Task: estimate the HSE06 hybrid DFT result for Sr at the Al position in aluminum nitride (AlN) (charge +1, spin 1, about Cs symmetry, nucleus: Al with 4 N at 1.87 to 1.90 Å, 4.5 Å from the atom with the most spin, mean of 2 alike).
Answer: quadrupole coupling eQVzz/h of ²⁷Al -2.18 MHz, field-gradient asymmetry η 0.67, net spin on the atom (in its Voronoi cell) 0.005 electrons, net s spin on the atom (in its PAW sphere) 0.001 electrons, net p spin on the atom (in its PAW sphere) 0.004 electrons and net d spin on the atom (in its PAW sphere) 0.001 electrons

Q: What does DD-PBE0 on HSE06 geometries give for the complex formed by F at the O position and Zn at the Al position in α-aluminium oxide (R3̄c) (charge -1, spin 1/2, about C1 symmetry, nucleus: Al with 6 O at 1.85 to 1.98 Å, 4.71 Å from the atom with the most spin) (remark: this charge is never the stable one)?
A: The quadrupole coupling eQVzz/h of ²⁷Al is 2.18 MHz and the net spin on the atom (in its Voronoi cell) is 0.009 electrons.